Pt(MeCp)Me3 adsorbed on bare Si(100), with buckled dimers (p(2×2)), coverage 0.85 per nm², reacted: split into PtC8H13 (on Si) and CH3 (on Si), 4 Pt-C bonds opened
functional: HSE06-D3//r2SCAN+rVV10
remark: the same calculation in r2SCAN+rVV10 missed its lab check; other products may be lower
reactive chemisorption energy, gas-phase reference (negative = exothermic): -4.42 eV